Within HSE06, C on O's site in α-quartz SiO2 (P3221) (charge -1, spin 1/2, about C1 symmetry, nucleus: O with 2 Si at 1.61 to 1.66 Å, 2.77 Å from the atom with the most spin) is found to have a principal component of A(¹⁷O) with the smallest absolute value of -0.18 MHz, an oxygen-17 hyperfine interaction tensor eigenvalue with the middle absolute value of -0.53 MHz, a ¹⁷O HFC principal value Aii (greatest in magnitude) of -8.66 MHz and a core spin-polarisation contribution to A_iso(¹⁷O) of 1.86 MHz.

Within ωB97X-D3(BJ), gaseous Sn(OEt)⁻ (triplet, anion of: ethoxotin) is found to have a ZPE of 1.865 eV.